DFT results

Task: estimate the B2GP-PLYP-D3(BJ)//ωB97X-D3(BJ) result for the gas-phase dissociative electron attachment e⁻ + Ru(NMe2) → Ru⁻ + NMe2 (remark: not checked against measurements; an atom's spin-orbit lowering may be too small).
Answer: minimum energy thermochemically required for the reaction at 0 K 1.44 eV